First-principles data

Formula & Symmetry & Method & Elastic tensor component C$_{44}$ [GPa] & Polycrystalline Poisson's ratio ν (Hill average) & Polycrystalline longitudinal sound velocity [km/s] & Polycrystalline transverse sound velocity [km/s] & Elastic-constant Debye temperature T$_D$ [K] \\
\hline
AuCuIn$_2$Te$_4$ & I$\bar{4}$, tetragonal & PET-OMAD-S (machine-learned potential) & 23.05 & 0.354 & 3.229 & 1.534 & 163.1 \\